First-principles data

Q: What does TASK give for a (010) film of In5P4Sb (about 11 Å thick ({110} on the underlying cubic axes), with As for the outermost P)?
A: The electron affinity is 3.42 eV.